First-principles data

compound & space group & method & remark & result \\
\hline
Sr$_3$MgPdO$_6$ & R-3c & r²SCAN & - & elastic constant (C11) 210 GPa; elastic constant (C12) 77.7 GPa; elastic constant (C13) 58.9 GPa; elastic constant (C33) 255 GPa; elastic constant (C44) 61.2 GPa; elastic constant (C14) 6.7 GPa \\
CoRhSe$_4$ & P2/m & r2SCAN+rVV10 & - & elastic constant (C11) 69.3 GPa; elastic constant (C12) 38.4 GPa; elastic constant (C13) 41.3 GPa; elastic constant (C22) 135 GPa; elastic constant (C23) 88.4 GPa; elastic constant (C33) 131 GPa \\
ScGaGe & Cmmm & r²SCAN & - & elastic constant (C11) 154 GPa; elastic constant (C12) 58.2 GPa; elastic constant (C13) 62.1 GPa; elastic constant (C22) 112 GPa; elastic constant (C23) 53.6 GPa; elastic constant (C33) 164 GPa \\
C$_8$H$_6$ClF$_3$N$_2$O$_4$ & P-1 & r2SCAN+rVV10 & - & elastic constant (C24) -3.7 GPa; elastic constant (C25) 0.8 GPa; elastic constant (C26) 1.1 GPa; elastic constant (C34) -7.1 GPa; elastic constant (C35) 2.4 GPa; elastic constant (C36) -0.1 GPa \\
UPd2S4 & No. 88 & r²SCAN & - & elastic constant (C11) 123 GPa; elastic constant (C12) 74.9 GPa; elastic constant (C13) 73.0 GPa; elastic constant (C33) 214 GPa; elastic constant (C44) 21.7 GPa; elastic constant (C66) 27.9 GPa \\
Zr$_8$Al & I4/mmm & r²SCAN & - & elastic constant (C11) 150 GPa; elastic constant (C12) 64.1 GPa; elastic constant (C13) 74.9 GPa; elastic constant (C33) 123 GPa; elastic constant (C44) 55.5 GPa; elastic constant (C66) 27.6 GPa \\
Er6Zn23 & Fm-3m & r²SCAN & - & elastic constant (C11) 137 GPa; elastic constant (C12) 64.1 GPa; elastic constant (C44) 61.4 GPa \\
V9O22 & P21/m & r2SCAN+U & - & elastic constant (C11) 137 GPa; elastic constant (C12) 75.8 GPa; elastic constant (C13) 19.7 GPa; elastic constant (C22) 268 GPa; elastic constant (C23) 43.5 GPa; elastic constant (C33) 86.6 GPa \\
C$_2$H$_9$Ag$_2$N$_2$S$_3$Sb & Pc & r2SCAN+rVV10 & - & elastic constant (C46) -2.9 GPa \\
Na$_2$BeF$_4$ (disodium tetrafluoroberyllate) & P2$_1$/c & r²SCAN & - & elastic constant (C46) -2.1 GPa \\
Ba2InAsO & P21/m & r2SCAN+rVV10 & - & elastic constant (C11) 72.0 GPa; elastic constant (C12) 32.8 GPa; elastic constant (C13) 25.7 GPa; elastic constant (C22) 78.9 GPa; elastic constant (C23) 33.9 GPa; elastic constant (C33) 68.4 GPa \\
CaMn(PO$_4$)$_2$ & P-3 & r2SCAN+U & - & elastic constant (C11) 140 GPa; elastic constant (C12) 25.5 GPa; elastic constant (C13) 51.1 GPa; elastic constant (C33) 102 GPa; elastic constant (C44) 46.5 GPa; elastic constant (C14) 6.9 GPa \\
MgMnP$_2$O$_7$ & C2 & r2SCAN+U & - & elastic constant (C11) 231 GPa; elastic constant (C12) 58.6 GPa; elastic constant (C13) 87.3 GPa; elastic constant (C22) 203 GPa; elastic constant (C23) 108 GPa; elastic constant (C33) 208 GPa \\
NiRuSe4 & P21/c & r²SCAN & - & elastic constant (C44) 69.0 GPa; elastic constant (C55) 59.9 GPa; elastic constant (C66) 61.1 GPa; elastic constant (C15) 11.9 GPa; elastic constant (C25) 0.8 GPa; elastic constant (C35) -6.4 GPa \\
Sc$_2$GeO$_5$ & C2/c & r²SCAN & - & elastic constant (C44) 77.7 GPa; elastic constant (C55) 65.8 GPa; elastic constant (C66) 41.6 GPa; elastic constant (C15) 6.1 GPa; elastic constant (C25) 14.0 GPa; elastic constant (C35) 5.5 GPa \\
ScNbB$_4$ & P6/mmm & r²SCAN & - & elastic constant (C11) 616 GPa; elastic constant (C12) 51.9 GPa; elastic constant (C13) 110 GPa; elastic constant (C33) 431 GPa; elastic constant (C44) 247 GPa \\
RbBe$_2$(BO$_3$)F$_2$ (rubidium beryllium borate fluoride) & R32 & r²SCAN & - & elastic constant (C11) 225 GPa; elastic constant (C12) 62.5 GPa; elastic constant (C13) 22.5 GPa; elastic constant (C33) 35.0 GPa; elastic constant (C44) 21.7 GPa; elastic constant (C14) 9.2 GPa \\
Sc$_8$P$_3$S$_4$ & C2/m & r²SCAN & - & elastic constant (C11) 224 GPa; elastic constant (C12) 34.7 GPa; elastic constant (C13) 35.0 GPa; elastic constant (C22) 220 GPa; elastic constant (C23) 35.2 GPa; elastic constant (C33) 219 GPa \\
IrInH$_6$ & C2 & r2SCAN+rVV10 & elastically unstable & elastic constant (C11) 150 GPa; elastic constant (C12) 88.1 GPa; elastic constant (C13) 12.4 GPa; elastic constant (C22) 150 GPa; elastic constant (C23) -1.7 GPa; elastic constant (C33) 24.6 GPa \\
NiAuSb4 & P21/c & r²SCAN & - & elastic constant (C46) 0.9 GPa \\
ZrTa$_2$C$_3$ & Immm & r²SCAN & - & elastic constant (C44) 185 GPa; elastic constant (C55) 267 GPa; elastic constant (C66) 189 GPa \\
La$_2$CuN & Cmcm & r²SCAN & - & elastic constant (C11) 110 GPa; elastic constant (C12) 55.7 GPa; elastic constant (C13) 46.1 GPa; elastic constant (C22) 107 GPa; elastic constant (C23) 61.8 GPa; elastic constant (C33) 121 GPa \\
ordered Ba$_{0.25}$Sr$_{0.75}$SnO$_3$ & Pm & r²SCAN & - & elastic constant (C46) 0.9 GPa \\
Ba2LaZrO6 & C2/m & r²SCAN & - & elastic constant (C11) 170 GPa; elastic constant (C12) 61.1 GPa; elastic constant (C13) 84.1 GPa; elastic constant (C22) 165 GPa; elastic constant (C23) 78.3 GPa; elastic constant (C33) 170 GPa \\
C$_9$H$_{10}$Br$_3$NO & P-1 & r2SCAN+rVV10 & - & elastic constant (C11) 19.3 GPa; elastic constant (C12) 7.0 GPa; elastic constant (C13) 10.0 GPa; elastic constant (C22) 30.2 GPa; elastic constant (C23) 6.6 GPa; elastic constant (C33) 29.3 GPa \\
FeI$_2$ (iron diiodide) & C2/m & r2SCAN+U+rVV10 & - & elastic constant (C46) -1.0 GPa \\
Na$_3$Sr & Immm & r²SCAN & - & elastic constant (C44) 2.9 GPa; elastic constant (C55) 7.2 GPa; elastic constant (C66) 6.6 GPa \\
La$_5$PtSe$_4$ & I4/mmm & r2SCAN+rVV10 & - & elastic constant (C11) 115 GPa; elastic constant (C12) 75.7 GPa; elastic constant (C13) 35.1 GPa; elastic constant (C33) 158 GPa; elastic constant (C44) 22.3 GPa; elastic constant (C66) 72.7 GPa \\
Ti$_6$Co$_5$Rh & Immm & r²SCAN & - & elastic constant (C44) 86.8 GPa; elastic constant (C55) 82.1 GPa; elastic constant (C66) 87.0 GPa \\
Hf3Ni20B6 & Fm-3m & r²SCAN & - & elastic constant (C11) 374 GPa; elastic constant (C12) 178 GPa; elastic constant (C44) 93.9 GPa \\
BaCo(PO$_4$)F & P2$_1$2$_1$2$_1$ & r2SCAN+U & - & elastic constant (C44) 44.6 GPa; elastic constant (C55) 44.9 GPa; elastic constant (C66) 33.5 GPa \\
Ir2PtZn4 & Cmmm & r²SCAN & - & elastic constant (C11) 255 GPa; elastic constant (C12) 153 GPa; elastic constant (C13) 140 GPa; elastic constant (C22) 303 GPa; elastic constant (C23) 96.2 GPa; elastic constant (C33) 279 GPa \\